Computed values

DFT-r2SCAN predicts that tetragonal Y2CuO4 in #139 (remark: doubtful: it includes the strain energy of another functional's geometry) has a formation energy of -3.0 eV per atom.
DFT-r2SCAN gives monoclinic Pb3Hg2S5 in #12 a formation energy of -0.4 eV per atom.
DFT-HSE06 gives tetragonal Rh2CoPb in #139 (remark: doubtful: it includes the strain energy of another functional's geometry) a formation energy of -0.3 eV per atom.
DFT-PBEsol predicts that orthorhombic PbSiGe2 in #25 has a formation energy of 0.2 eV per atom.
PET-OMat-S (machine-learned potential) gives rhombohedral Sc4Ag2MgAl in #166 a formation energy of -0.2 eV per atom.
DFT-HSE06 predicts that tetragonal Ni9ZnSn2 in #123 (remark: doubtful) has a formation energy of -0.2 eV per atom.
PET-MAD-S 1.6 (machine-learned potential) gives zinc-blende InSb in F-43m a formation energy of -0.2 eV per atom. When InSb (F-43m) is measured, the formation enthalpy is -30.5 kJ/mol, or -0.158 eV/atom (zincblende, 300 K).
DFT-r2SCAN gives rhombohedral SbAl6P7 in #160 a formation energy of -0.5 eV per atom.